DFT results

- amorphous Ta2O5 with 4.7 OH per nm², C atom (in C6H17HfN2O; bonded to 2 H, N and C; one of 2 alike) of the adsorbed product of the step O-Hf(NEtMe)3* + H2O → O-Hf(NEtMe)2(OH)* + HNEtMe (earlier: Hf(NEtMe)4 binds at O-H and loses NEtMe as HNEtMe), coverage 0.79 per nm²: r2SCAN ΔSCF on r2SCAN+rVV10 geometries (remark: not checked against measurements; one small patch, and a learned potential made the glass; the surface is metastable, as it has a lower form; the product may have lower forms) C 1s chemical shift referenced to the carbon atom bonded to 2 H, N and C in the free tetrakis(ethylmethylamido)hafnium molecule -0.82 eV, initial-state core-level binding-energy shift of C 1s relative to C bonded to 2 H, N and C in TEMAH gas 0.05 eV, final-state (screening) contribution to the C 1s core-level shift relative to C bonded to 2 H, N and C in gaseous Hf(NEtMe)4 -0.87 eV
- otherwise clean GaAs(111)A-2x2, reaction Cl* + H* → HCl(g) (recombinative desorption) at two bonded surface atoms (Ga-Cl and As-H), lateral cell area of 1.66 nm²: ωB97M-V//r2SCAN+rVV10 (remark: r2SCAN+rVV10 missed its lab check on barriers) activation energy 1.37 eV, reverse barrier height with respect to the products in their adsorbed state 0.54 eV
- gas-phase reaction MoH2Cp2 + SiCl₄ → MoHCp2Cl + SiHCl₃: transition-state theory with Eckart tunneling on r2SCAN-D4//ωB97X-D3(BJ) (remark: not checked against measurements) log10 of the high-pressure-limit rate constant (cm³ molecule⁻¹ s⁻¹) at 100 °C -34.0, log10 of the high-pressure-limit rate constant (cm³ molecule⁻¹ s⁻¹) at 200 °C -30.0, log10 of the high-pressure-limit rate constant (cm³ molecule⁻¹ s⁻¹) at 300 °C -27.4, log10 of the high-pressure-limit rate constant (cm³ molecule⁻¹ s⁻¹) at 400 °C -25.5
- WCl₅ bound to hydroxylated monoclinic HfO₂(001), areal density of bridging OH 7.6/nm², adsorbed as the whole molecule, 0.95 per square nanometre: RPBE-D3//r2SCAN+rVV10 (remark: not checked against measurements; a bond of the surface opens) adsorption energy (negative if bound) -2.18 eV
- amorphous In-Ga-Zn-O (In:Ga:Zn = 3:1:1), O atom (bonded to 3 In and 1 Ga; to 3 In without the defect; 2.66 Å from the defect) at an O vacancy holding two H (charge +2; as one H on metal and a hydroxyl; the missing O was bonded to 2 In and 1 Ga; nearest metals Ga at 1.7 Å, In at 2.3 Å, In at 2.9 Å, In at 3.3 Å and Zn at 3.4 Å): r2SCAN meta-GGA (remark: such values missed their lab check; a learned potential made the glass; includes a lasting rearrangement of the glass) C_Q (e²qQ/h) of ¹⁷O 1.92 MHz, EFG tensor asymmetry 0.58
- ordered Hf₀.₅Zr₀.₅O₂ (space group Pc), (W(Hf) + Va(O)) complex, polar orthorhombic phase, Hf and Zr in alternate (001) planes, charge +3, spin 1/2, on the O site with 2 Hf and 2 Zr at a mean 2.19 Å, about C1 symmetry, nucleus: O with 1 W at 1.95 Å, 2 Zr at 2.12 to 2.32 Å and 1 Hf at 2.64 Å, 1.95 Å from the atom with the most spin: r2SCAN on HSE06 geometries (remark: in a test radical the isotropic part was over 25% off the all-electron value) ¹⁷O hyperfine coupling (A_xx + A_yy + A_zz)/3 -4.23 MHz, uniaxial hyperfine constant b of the oxygen-17 nucleus (A∥ = a + 2b) -7.35 MHz
- aqueous conversion of [MoO(C6H4O2)(C6H5O2)2] (distorted octahedral, singlet, ligand bound by 4 phenolic O and 1 phenolic OH, protonated at coordinated phenolic O and phenolic O) to [MoO2(C6H5O2)2(C6H6O2)] (octahedral, singlet, ligand bound by 2 phenolic O and 2 phenolic OH, protonated at coordinated phenolic O ×2 and phenolic O ×2), balanced by liquid water; ligand, in any protonation state: catecholate: r2SCAN-D4/SMD//B3LYP-D4 with no outer waters (remark: not checked against measurements) standard Gibbs energy change (ΔG°, 25 °C) 42.8 kJ mol⁻¹
- IrF₆* → IrF₅* + F* on Al/Ir-terminated IrAl(110) with 2.9 preadsorbed CH₃CH(CH₂)CH₃ per nm², lateral cell area: 1.02 nm²: RPBE//rev-vdW-DF2 (remark: any barrier to entering the layer is left out) E_TS relative to the gas-phase reactant -2.98 eV